With DD-RSH-CAM, we obtain for the K(In) defect in rhombohedral ZnInGaO4 (space group R3m, #160) a displacement of the K atom from the lattice site (charge 0) of 0.17 Å.